Q: What does r2SCAN+rVV10 give for UCs6S6 (R-3, rhombohedral)?
A: The energy above hull (E_hull) is 0.0 meV/atom, the cohesive energy is 3.73 eV atom⁻¹, the density ρ is 4.60 g/cm³ and the ΔHf (incl. SOC) is -1.499 eV atom⁻¹.

Task: estimate the r²SCAN result for Mg(ClO4)2 (magnesium perchlorate) (P2_1/c, monoclinic).
Answer: energy above hull (E_hull) 83 meV/atom, cohesive energy 2.99 eV atom⁻¹ and density ρ 2.62 g/cm³
As measured, it has a density of 2.6 g/cm³ (anhydrous).